| Compound | Space group | System | Method | Remark | Result | lab value |
|---|---|---|---|---|---|---|
| LiLu2RuO6 | P2_1/c | - | GGA-PBEsol | - | cell volume per atom 10.7 Å³/atom | - |
| Au | Fm-3m | uniaxially strained by +3% along [110], zero transverse strain | GGA-PBEsol | - | calculated band-gap energy 0.00 eV | unstrained Au (Fm-3m): band gap 0 eV (a metal, no gap) |
| Co3NiTe4O4 | I4mm | - | HSE12s | doubtful: the cell isn't fully relaxed | cell volume per atom 18.5 Å³/atom | - |
| SrAgI5Br | P1 | - | rev-vdW-DF2 | - | D(E) averaged from about 0.4 eV below to about 0.4 eV above EF 0.391 states/eV per atom | - |
| In3Ga2AsSb4 | R3m | -0.75% uniaxial strain along [0001] | GGA-PBEsol | without LO-TO splitting | top zone-centre optical mode 237 cm-1 | - |
| Ba4Pb2BiAsSb2 | Pm | - | HSE | - | calculated Eg^dir 0.580 eV; reciprocal of the direction-averaged inverse hole effective mass 0.424 m₀ | - |
| In2Al2PSb3 | R3m | under biaxial strain of -1% in the (0001) plane | PET-OMat-S (machine-learned potential) | - | lowest optical-branch frequency at the BZ center (negative for an imaginary mode) 27.26 cm-1 | - |
| β-Mg2V2O7 | - | -3% (010) biaxial strain, out-of-plane dimension fixed | PET-MAD-S 1.6 (machine-learned potential) | - | E_strain 14.82 meV atom⁻¹; avg. in-plane stress (+ = tension) -6.612 GPa | - |
| CdHg2In3Sb3Te3 | Cm | - | GGA-PBEsol | - | cell volume per atom 34.6 Å³/atom | - |
| Zn2Pb2AsP2Sb | C2 | - | PET-MAD-S 1.6 (machine-learned potential) | - | heat of formation -0.06 eV/atom | - |
| NbPtGa | F-43m | uniaxial strain ∥ [001]: +1% | r²SCAN | - | cell volume per atom 18.3 Å³/atom | - |
| CdMn2ZrO6 | R3 | - | PBEsol+U | - | electron effective mass 3.22 m₀ | - |